{"formula": "Sr-doped rock-salt MgO (8 Sr replacing Mg in 16 formula units)", "case": "single SQS, relaxed to zero stress", "xc": "LDA", "remark": "not checked against measurements", "energy relative to 0.5 rock-salt MgO + 0.5 rock-salt SrO [meV per formula unit]": 399.1}